Calculated properties

According to r²SCAN+rVV10, Nd3Pt2 (R-3) has a density of 10.49 g/cm³, an energy above competing phases of 12 meV/atom and a states at Fermi level of 0.90 per eV per atom.
At the DFT-r2SCAN level, Th₂Si₃ (P6/mmm, hexagonal) shows a density of 7.83 g/cm³, an energy above competing phases of 19 meV/atom, a cohesive energy of 5.84 eV/atom and a states at Fermi level of 0.45 per eV per atom.
According to DFT-r2SCAN, MoTa₂Ti₃B₄ (Amm2, orthorhombic) has a density of 9.08 g/cm³, an energy above competing phases of 53 meV/atom, a cohesive energy of 6.72 eV/atom and a states at Fermi level of 0.53 per eV per atom.
At the DFT-r2SCAN level, CoYSi (P4/nmm, tetragonal) shows a density of 5.55 g/cm³, an energy above competing phases of -37 meV/atom, a cohesive energy of 5.22 eV/atom and a states at Fermi level of 0.45 per eV per atom.
According to DFT-r2SCAN, Heusler Co2NbAl (Fm-3m) has a density of 7.56 g/cm³, an energy above competing phases of -123 meV/atom, a cohesive energy of 5.31 eV/atom and a states at Fermi level of 0.20 per eV per atom.
According to r²SCAN+rVV10, SnAlCuSe₄ (I4̄, tetragonal) has a density of 5.07 g/cm³, an energy above competing phases of 10 meV/atom and a cohesive energy of 3.75 eV/atom.
According to DFT-r2SCAN, MnPaSi (Pnma, orthorhombic) has a density of 9.65 g/cm³, an energy above competing phases of -14 meV/atom, a cohesive energy of 5.22 eV/atom and a states at Fermi level of 0.82 per eV per atom.
According to DFT-r2SCAN, NbTi₅C₃ (C2/m, monoclinic) has a density of 5.10 g/cm³, an energy above competing phases of 42 meV/atom, a cohesive energy of 6.56 eV/atom and a states at Fermi level of 0.56 per eV per atom.